DFT results

With r²SCAN+rVV10, we obtain for 1L-CdBr2/1L-GaS an interlayer binding energy per unit area of 10.7 meV/Å^2, an interlayer distance of 3.54 Å and an interface dipole of -0.0168 eV.
With r2SCAN, we obtain for Ca6Sn2O (space group Fm-3m, no. 225) an incompressibility of 44 GPa.
With r²SCAN+rVV10 with HSE06 band edges, we obtain for R-3 CaMgC2O6(10-14) on I4/mmm SrO2(001) a VBO (CaMgC2O6 − SrO2) of -1.86 eV and a CBO (CaMgC2O6 − SrO2) of 0.634 eV.
Calculations on the interface of β-Ga2O3 with β-AlxIn1−xGaO3 (x = 0.5), coherently strained to (001)-oriented β-Al0.5In0.5GaO3 with a dielectric-dependent hybrid+SOC yield a CBO (β-Al0.5In0.5GaO3 − β-Ga2O3) of 0.0885 eV, a calculated band gap Eg of β-Ga2O3 of 4.70 eV and a calculated band gap Eg of β-Al0.5In0.5GaO3 of 4.66 eV.